First-principles data

Ti4GaGeN2 (space group P-6m2), Zn replacing Ga, 1/4 substitution by r2SCAN+rVV10+SOC → density of states within about 0.4 eV of the Fermi level 0.459 states/eV per atom
Sn2GeS2Se4 (space group C2/m), vanadium replacing Sn, 1/6 substitution by DFT (LDA) (remark: doubtful: it includes the strain energy of another functional's geometry) → substitution energy -0.66 eV
MgAg2Cu (space group I-4m2), (100) surface, 9.8-Å-thick slab by DFT-r2SCAN → work function 3.95 eV
InBi (indium bismuthide) (space group I4/m) by DFT-r2SCAN → density of states within about 0.4 eV of the Fermi level 0.493 states/eV per atom
Ti2WGe2 (space group P4/mbm), neutral N interstitial, calculated in a cell of 30 atoms by r2SCAN+SOC → density of states within about 0.4 eV of the Fermi level 0.500 states/eV per atom
VPtGa (space group I4mm) by DFT-PBEsol (remark: without LO-TO splitting) → top optical phonon 293 cm⁻¹
Li2TaVS4 (space group Amm2) by PBEsol+DMFT → largest lasting moment of a d shell in the paramagnet 0.189 μB, largest instantaneous moment of a d shell 1.857 μB
LaCuIn2 (space group Cmcm) by r2SCAN+SOC → energy of formation -0.46 eV per atom
In2TeSe (space group P6_3mc), sheet, 1-layer by MACE-MPA-0+D3(BJ) (machine-learned potential) → cleavage energy 0.31 J/m²
ScAl2 (space group P63/mmc), (10-10) surface, 13.8 Å film by HISS → work function 3.64 eV
Al5P3Sb2 (space group Imm2) by DFT-r2SCAN → density 3.301 g/cm³, mean distance to the nearest neighbour 2.424 Å, lattice constant a 4.061 Å, lattice constant b 20.44 Å, lattice constant c 5.712 Å, mean distance from Al to its 4 nearest neighbours 2.495 Å
BaRuP (space group P4/nmm), (101) surface, 14.9-Å-thick slab by DFT-r2SCAN → mean distance to the nearest neighbour 2.607 Å, distance between the film's outermost nuclei 13.88 Å, shortest distance between two atoms 2.286 Å
Cr3Ni (space group Pm-3n), Pt replacing Ni, 1/8 substitution by DFT-HSE06 (remark: doubtful: the cells may differ in a second way, such as a distortion that only some of them made, so their differences needn't come from the stated change) → substitution energy -0.96 eV
Ba2InTe4 (space group P2_1/m), La replacing Ba (11-fold site), 1/8 substitution by DFT-r2SCAN → lattice constant a 8.216 Å, lattice constant b 7.017 Å, lattice constant c 9.790 Å, mean distance from the doped site to its 11 nearest neighbours 3.639 Å, change in volume per atom -0.830 %
Zr5Te3S (space group Cm) by PET-OMat-S (machine-learned potential) → bulk modulus 69 GPa
Nb3WSe8, sheet by DFT-HSE06 → work function 5.65 eV
Ta2Co2AlSb (space group I-42d) by optPBE-vdW (remark: doubtful) → mean electron mass 1.18 electron masses
TaRh3 (space group R-3m) by DFT-HSE06 → computed band gap 0.00 eV
L12 PtNi3 (space group Pm-3m), Cu replacing Pt, 1/8 substitution by DFT-PBEsol → substitution energy 0.44 eV
Zn2TiO4 (zinc orthotitanate) (space group Fd-3m), neutral Ti-on-Zn antisite defect, 28-atom supercell, referenced to the pure elements by DFT-HSE06 (remark: doubtful: it includes the strain energy of another functional's geometry) → defect formation energy -1.74 eV
BaCaAu2 (space group P4/mmm), (110) surface, 8.0-Å-thick slab by MACE-MPA-0 (machine-learned potential) → surface energy 0.40 J/m²
MoBiF6 (space group R-3), Pb replacing Bi, 1/4 substitution by DFT-PBEsol → computed widest gap near the Fermi level 1.132 eV, computed gap between filled and empty levels 0.000 eV
Ag3PSe4 (space group Pmn2_1), (100) surface, 15.7-Å-thick slab by DFT-PBEsol → electron affinity 4.46 eV
Sr2NiTeO6 (space group I4/m), neutral Sr vacancy, 30-atom cell, from the pure elements by DFT-PBEsol (remark: not the ground state; doubtful: two programs disagree under PBEsol) → defect formation energy 7.93 eV